First-principles data

the reaction Ir(CH2CHCHCH2)(Cp)* → Ir(CH2CHCCH2)(Cp)* + H* on Ir(211) precovered with 1.6 (Cp) per nm² (in-plane cell area 1.82 nm²) was studied in rev-vdW-DF2, where its TS C···H distance (bond cleavage) equals 1.19 Å, its modulus of the imaginary harmonic frequency of the transition structure on a rigid slab equals 57 cm⁻¹, its net Bader charge of the adsorbate at the transition state equals -0.02 e and its ΔZPE‡ (forward) equals -0.09 eV.